Simulation summary

* a-InGaZnO4 (low density, 5.53 g/cc), In atom (with a share of the trapped electrons; neighbours O at 2.21, 2.25, 2.30, 2.39 and 2.42 Å; nearest metal In at 2.87 Å; 2.76 Å from the defect) at interstitial H (charge -1; as a hydroxyl; nearest metals Ga at 2.3 Å, Zn at 2.6 Å, In at 2.8 Å, In at 2.8 Å and Zn at 2.9 Å): HSE06 ΔSCF on r2SCAN geometries (remark: not checked against measurements; a learned potential made the glass; it may ionize in a larger cell; metals trap two of the electrons, and in HSE06 such forms are almost never as stable as charge +1; includes a lasting rearrangement of the glass; without the cell's charged background, about 0.2 eV higher per unit of positive charge) In 3d core-level binding energy shift relative to the In average in the defect-free film -0.78 eV